DFT results

r2SCAN+rVV10 gives diamond(100)-(2×1), with one H on each dimer atom, after replacing 1.0 H per nm² by Cl (1.01 nm² slab cell) (remark: from a provisional projection) an arithmetic mean of the Cl-C ICOHP over added Cl atoms bonded to 1 C of -7.57 eV and a mean ICOBI per Cl–C bond, added Cl with 1 C neighbors of 0.92.